r2SCAN meta-GGA run on Nb₃GaC₂ (101̄0) surface (P6₃/mmc) finished: r2SCAN-calculated oxygen adsorption energy ΔE_O = -1.66 eV
r2SCAN meta-GGA run on NiO (100) surface (Fm3̄m) finished: r2SCAN-calculated oxygen adsorption energy ΔE_O = 3.13 eV, r2SCAN-calculated chlorine adsorption energy ΔE_Cl = 0.34 eV, r2SCAN adsorption energy of O relative to that of Cl = 2.79 eV